Simulation summary

TiN(111) bearing a full monolayer of O on the next N sites, one third of them capped with H, vs. amorphous HfO<sub>2</sub> at 6.7 OH/nm², initial uptake of MoO2Cl2 after the inhibitor butylphosphonic acid (100 Pa; a full layer wherever it stays), precursor pressure of 10 Pa / transition-state theory on optB88-vdW//r2SCAN+rVV10 (no better than guessing on published processes) (remark: r2SCAN+rVV10 missed its lab check on sticking probabilities; first steps on ideal surfaces, not a film's selectivity; one patch of a glass that a learned potential made; the limits are for a further step that takes 1 s or no time; this approach missed its lab check on selectivity; uptake on HfO2 is rough; uptake on oxidised TiN is rough) / lower-bound estimate of the decadic logarithm of the uptake-rate ratio of oxidised TiN to HfO<sub>2</sub> at 250 °C: 4.4 / lower-bound estimate of the decadic logarithm of the uptake-rate ratio of oxidised TiN to HfO<sub>2</sub> at 400 °C: 3.4 / lower-bound estimate of the decadic logarithm of the uptake-rate ratio of oxidised TiN to HfO<sub>2</sub> at 550 °C: 2.8 / upper limit of log10 of the uptake rate on oxidised TiN over that on HfO<sub>2</sub> at 250 °C: 5.6 / upper limit of log10 of the uptake rate on oxidised TiN over that on HfO<sub>2</sub> at 400 °C: 5.4 / upper limit of log10 of the uptake rate on oxidised TiN over that on HfO<sub>2</sub> at 550 °C: 5.2